DFT results

S4SbV in C2/m, no. 12, freestanding sheet, 2L; rVV10 (remark: doubtful: the cells may differ in a second way, such as a distortion that only some of them made, so their differences needn't come from the stated change); work function: 5.84 eV
intermetallic WIr2Ga, thin film exposing the (110) face, approx. thickness 10 Å, In instead of the outermost Ga; PBEsol; work function: 4.64 eV